Task: estimate the PBEsol result for a neutral Mo vacancy in WMoC (space group P3m1) (27-atom cell).
Answer: density of states N(E) averaged over approximately E<sub>F</sub> ± 0.4 eV 0.460 states/eV per atom

Task: estimate the PBEsol result for a (010) slab of Sc<sub>2</sub>In<sub>3</sub>AlN<sub>6</sub> (space group #12) (9.6 Å slab).
Answer: electron affinity 3.61 eV

Task: estimate the PBE+D3(BJ) result for a sheet of HfSnS2Se2 (space group Pm) (2 layers).
Answer: average nearest-neighbor distance 2.579 Å, thickness between the outermost atoms 9.111 Å and average layer-to-layer distance 6.018 Å

Q: What does PBE+D3(BJ) give for a 2D sheet of NbSSe (space group #164) (2-layer-thick film)?
A: The WF is 5.60 eV.